Calculated properties

| Crystal | System | Method | Remark | Minimum energy thermochemically required for the reaction at 0 K [eV] |
|---|---|---|---|---|
| gas-phase dissociative electron attachment e⁻ + Ru(acac)(cod) → Ru(cod)⁻ + acac | acac: acetylacetonato, cod: 1,5-cyclooctadiene | ωB97M-V//ωB97X-D3(BJ) | not checked against measurements | 4.23 |
| gas-phase dissociative ionization e⁻ + Ir(Me-amd)(CO)2 → Ir(Me-amd)(CO)⁺ + CO + 2 e⁻ | Me-amd: N,N'-dimethylacetamidinato | r2SCAN-D4//ωB97X-D3(BJ) | not checked against measurements | 9.79 |
| gas-phase ion-pair formation e⁻ + MoOCl(OiPr) → MoCl(OiPr)⁺ + O⁻ + e⁻ | - | B2GP-PLYP-D3(BJ)//ωB97X-D3(BJ) | not checked against measurements | 12.65 |
| gas-phase dissociative ionization e⁻ + WMe5 → WMe4 + CH3⁺ + 2 e⁻ | - | B2GP-PLYP-D3(BJ)//ωB97X-D3(BJ) | not checked against measurements | 11.54 |
| CCl2Br⁻ formation by electron attachment to gas-phase CCl3Br with loss of a neutral chlorine atom | - | B2GP-PLYP-D3(BJ)//ωB97X-D3(BJ) | not checked against measurements | 0.77 |
| ion-pair production in the gas phase (e + SiFClI2 → SiClI2⁺ + F⁻ + e) | - | ωB97M-V//ωB97X-D3(BJ) | not checked against measurements | 10.35 |
| gas-phase dissociative electron attachment e⁻ + TiCpF → TiCp + F⁻ | - | CCSD(T)//ωB97X-D3(BJ) | not checked against measurements; a ground state's spin is unsure | 3.45 |
| gas-phase dissociative ionization e⁻ + ReMe4 → ReMe3⁺ + CH3 + 2 e⁻ | - | ωB97M-V//ωB97X-D3(BJ) | not checked against measurements | 9.25 |
| gas-phase dissociative electron attachment e⁻ + AlMe3(NH3) → AlMe2(NH3) + CH3⁻ | - | PBE0-D3(BJ)//ωB97X-D3(BJ) | not checked against measurements | 3.58 |
| ion-pair production in the gas phase (e + LaCl2 → LaCl⁺ + Cl⁻ + e) | - | PBE0-D3(BJ)//ωB97X-D3(BJ) | not checked against measurements | 7.34 |
| dissociative electron ionisation of isolated In(SH) (products: In⁺, SH, 2 e⁻) | - | PBE0-D3(BJ)//ωB97X-D3(BJ) | not checked against measurements | 9.02 |
| gas-phase dissociative ionization e⁻ + TiF2(NMe2) → TiF(NMe2)⁺ + F + 2 e⁻ | - | CCSD(T)//ωB97X-D3(BJ) | not checked against measurements | 13.23 |
| the gas-phase dissociative electron attachment e⁻ + HfCl3I → HfCl3 + I⁻ | - | PBE0-D3(BJ)//ωB97X-D3(BJ) | not checked against measurements | 0.73 |
| gas-phase dissociative ionization e⁻ + Nb(NMe2)4 → Nb(NMe2)3⁺ + NMe2 + 2 e⁻ | - | r2SCAN-D4//ωB97X-D3(BJ) | not checked against measurements | 8.29 |
| the gas-phase dissociative ionization e⁻ + WCl3(OH) → WCl2(OH) + Cl⁺ + 2 e⁻ | - | CCSD(T)//ωB97X-D3(BJ) | not checked against measurements | 16.58 |
| the gas-phase dissociative electron attachment e⁻ + WFCl3 → WFCl2 + Cl⁻ | - | PBE0-D3(BJ)//ωB97X-D3(BJ) | not checked against measurements | 0.28 |
| the gas-phase ion-pair formation e⁻ + SiI(OMe) → Si(OMe)⁺ + I⁻ + e⁻ | - | ωB97M-V//ωB97X-D3(BJ) | not checked against measurements | 6.25 |
| gas-phase dissociative ionization e⁻ + SiMeEt → SiMe + C2H5⁺ + 2 e⁻ | - | B2GP-PLYP-D3(BJ)//ωB97X-D3(BJ) | not checked against measurements | 11.00 |
| gas-phase reaction e + NH2F → NHF + H⁺ + 2e | - | ωB97M-V//ωB97X-D3(BJ) | not checked against measurements | 17.26 |
| the gas-phase dissociative ionization e⁻ + SiMe2(SH) → SiMe2 + SH⁺ + 2 e⁻ | - | ωB97M-V//ωB97X-D3(BJ) | not checked against measurements | 13.13 |
| gas-phase dissociative electron attachment e⁻ + TiMeCl3 → TiMeCl2⁻ + Cl | - | PBE0-D3(BJ)//ωB97X-D3(BJ) | not checked against measurements | 2.64 |
| gas-phase dissociative electron attachment e⁻ + Hguan → (CH3)2NC(NH)NCH(CH3)2 + iPr⁻ | parent molecule: N,N'-diisopropyl-N'',N''-dimethylguanidine | r2SCAN-D4//ωB97X-D3(BJ) | not checked against measurements | 3.31 |
| the gas-phase dissociative electron attachment e⁻ + GaF(NH2) → GaF + NH2⁻ | - | PBE0-D3(BJ)//ωB97X-D3(BJ) | not checked against measurements | 0.68 |
| gas-phase dissociative electron attachment e⁻ + Pt(MeCp) → Pt⁻ + MeCp | - | ωB97M-V//ωB97X-D3(BJ) | not checked against measurements | 0.60 |
| the gas-phase dissociative ionization e⁻ + SnF2(OH)2 → SnF2(OH) + OH⁺ + 2 e⁻ | - | CCSD(T)//ωB97X-D3(BJ) | not checked against measurements | 16.75 |
| gas-phase ion-pair formation e⁻ + GeMe3(Me-amd) → GeMe2(Me-amd)⁺ + CH3⁻ + e⁻ | Me-amd: N,N'-dimethylacetamidinato | PBE0-D3(BJ)//ωB97X-D3(BJ) | not checked against measurements | 7.64 |
| the gas-phase dissociative electron attachment e⁻ + C2HF5 → C2F5 + H⁻ | parent molecule: pentafluoroethane | ωB97M-V//ωB97X-D3(BJ) | not checked against measurements | 3.61 |
| dissociative ionization of gaseous Rh(PF3)3 by electron impact to give Rh(PF3)2 + PF3⁺ + 2 e⁻ | - | B2GP-PLYP-D3(BJ)//ωB97X-D3(BJ) | not checked against measurements | 12.70 |
| gas-phase dissociative electron attachment e⁻ + SiMe3(CH2Ph) → SiMe2(CH2Ph) + CH3⁻ | - | PBE0-D3(BJ)//ωB97X-D3(BJ) | not checked against measurements | 3.85 |
| gas-phase dissociative electron attachment e⁻ + Zn(OiPr)2 → Zn(OiPr) + OiPr⁻ | - | ωB97M-V//ωB97X-D3(BJ) | not checked against measurements | 1.92 |
| gas-phase dissociative ionization e⁻ + CH3CF2 → CH2=CF2 + H⁺ + 2 e⁻ | parent molecule: 1,1-difluoroethyl radical | r2SCAN-D4//ωB97X-D3(BJ) | not checked against measurements | 15.45 |
| gas-phase EI fragmentation CF2=CH + e⁻ → [CF2C]⁺ + H + 2e⁻ | parent molecule: 2,2-difluorovinyl radical | PBE0-D3(BJ)//ωB97X-D3(BJ) | not checked against measurements | 15.22 |